Simulation summary

The (010) surface of Y2Rh2Zn (Immm) (11.6 Å film) was studied in MACE-MPA-0 (machine-learned potential), where its E<sub>surf</sub> equals 1.3 J/m².
Within LDA, an alpha-Li<sub>2</sub>O(311) slab (9.7 Å thick) (remark: doubtful: it includes the strain energy of another functional's geometry) is found to have an E<sub>surf</sub> of 1.7 J/m².
a Fr<sub>2</sub>HgF<sub>2</sub>Cl<sub>2</sub>(100) slab (I4/mmm) (5.0 Å thick) was studied in r²SCAN+rVV10+SOC (remark: doubtful: it includes the strain energy of another functional's geometry), where its E<sub>surf</sub> equals 0.3 J/m².
a PdAu<sub>3</sub>Sn<sub>6</sub>(001) slab (P2<sub>1</sub>/c) (4.8 Å thick) was studied in r²SCAN, where its E<sub>surf</sub> equals 0.5 J/m².
a Co<sub>5</sub>NiAl<sub>6</sub>(100) slab (P2/m) (6.0 Å thick) was studied in MEAM (force field), where its E<sub>surf</sub> equals 1.7 J/m².
a Pt<sub>3</sub>Cu<sub>2</sub>(110) slab (P4/m) (4.3 Å thick) was studied in HSE (remark: doubtful: it includes the strain energy of another functional's geometry), where its E<sub>surf</sub> equals 2.0 J/m².
Within PET-OMat-S (machine-learned potential), a Ca<sub>2</sub>NH(110) slab (Fd-3m) (8.8 Å thick) is found to have an E<sub>surf</sub> of 1.1 J/m².
a BaAl<sub>2</sub>Te<sub>4</sub>(100) slab (P4/nbm) (12.7 Å thick) was studied in BEEF-vdW (remark: doubtful: it includes the strain energy of another functional's geometry), where its E<sub>surf</sub> equals 0.2 J/m².
Within SG4, an IrB<sub>3</sub>(11-20) slab (P-6m2) (4.4 Å thick) is found to have an E<sub>surf</sub> of 2.5 J/m².
Within WC, a RbBS<sub>3</sub>(001) slab (P2<sub>1</sub>/c) (8.4 Å thick) (remark: doubtful: it includes the strain energy of another functional's geometry) is found to have an E<sub>surf</sub> of 0.4 J/m².
Within GGA-PBEsol, a W<sub>2</sub>NiB<sub>2</sub>(010) slab (Immm) (9.1 Å thick) is found to have an E<sub>surf</sub> of 3.5 J/m².
Within MACE-MPA-0 (machine-learned potential), the (10-10) surface of TaMoAs2 (P-3m1) (8.6 Å film) is found to have an E<sub>surf</sub> of 1.3 J/m².